Formula, Symmetry, Case, Method, Surface energy [J/m²]
orthorhombic Zr3Al6Ge (zirconium aluminum germanide), Cmmm, (151) facet, r2SCAN meta-GGA, 1.4